Calculated properties

| Compound | System | Theory | Remark | Lower-bound log10 uptake selectivity (rate on bare Si over rate on SiO2) at 500 °C | Lower-bound log10 uptake selectivity (rate on bare Si over rate on SiO2) at 600 °C | Upper bound on log10 of the ratio of the uptake rate on bare Si to that on SiO2 at 500 °C | Upper bound on log10 of the ratio of the uptake rate on bare Si to that on SiO2 at 600 °C |
|---|---|---|---|---|---|---|---|
| bare Si(100)-p(2x2) slab with buckled dimers compared with an amorphous SiO2 slab terminated by 4.1 OH per nm² | initial uptake of Si2H6 with no inhibitor, p_precursor = 10 Pa | transition-state theory on rev-vdW-DF2//r²SCAN+rVV10 (no better than guessing on published processes) | this method missed its lab check on sticking probabilities; first steps on ideal surfaces, not a film's selectivity; one patch of a glass that a learned potential made; the limits are for a further step that takes 1 s or no time; the slab has a lower form; this approach missed its lab check on selectivity | 7.1 | 6.5 | 9.2 | 8.2 |